## In2GeI8 (space group C2/m)
r²SCAN+rVV10 shifted to the HSE06 gap results
refractive index at long wavelengths: 2.28
electronic permittivity: 5.20
refractive index at 589 nm: 2.46
birefringence at long wavelengths: 0.115
birefringence at 589 nm: 0.156
onset of direct absorption at 1 per μm: 2.61 eV

## Li2TcI6 (space group R-3)
r²SCAN+rVV10 shifted to the HSE06 gap results
refractive index at long wavelengths: 2.51
electronic permittivity: 6.32
refractive index at 589 nm: 3.53
birefringence at long wavelengths: 0.008
birefringence at 589 nm: 0.485
onset of direct absorption at 1 per μm: 1.88 eV

## K2H2S (space group I4/mmm)
r²SCAN shifted to the HSE06 gap results
refractive index at long wavelengths: 1.77
electronic permittivity: 3.12
refractive index at 589 nm: 1.82
birefringence at long wavelengths: 0.108
birefringence at 589 nm: 0.132
Abbe number: 20

## KAc2(IO6)(O2) (space group P2/m)
r²SCAN shifted to the HSE06 gap results
refractive index at long wavelengths: 1.89
electronic permittivity: 3.56
refractive index at 589 nm: 1.92
birefringence at long wavelengths: 0.016
birefringence at 589 nm: 0.017
Abbe number: 40

## RbLi2PbF5 (space group P4/mmm)
r²SCAN shifted to the HSE06 gap + SOC results
refractive index at long wavelengths: 1.62
electronic permittivity: 2.63
refractive index at 589 nm: 1.64
birefringence at long wavelengths: 0.003
birefringence at 589 nm: 0.000
Abbe number: 40

## Hf3Ni4Sb2As2 (space group I-42m)
r²SCAN shifted to the HSE06 gap results
refractive index at long wavelengths: 4.07
electronic permittivity: 16.6
refractive index at 589 nm: 4.61
birefringence at long wavelengths: 0.125
birefringence at 589 nm: 0.098
onset of direct absorption at 1 per μm: 1.31 eV

## Na2Ca3B5O8(SO4)2(OH)2Cl (space group C2/c)
r²SCAN shifted to the HSE06 gap results
refractive index at long wavelengths: 1.61
electronic permittivity: 2.58
refractive index at 589 nm: 1.62
birefringence at long wavelengths: 0.020
birefringence at 589 nm: 0.021
Abbe number: 79

## TaNbCo2Sn2 (space group Pm)
r²SCAN shifted to the HSE06 gap results
refractive index at long wavelengths: 4.41
electronic permittivity: 19.5
refractive index at 589 nm: 6.39
birefringence at long wavelengths: 0.001
birefringence at 589 nm: 0.031
onset of direct absorption at 1 per μm: 1.91 eV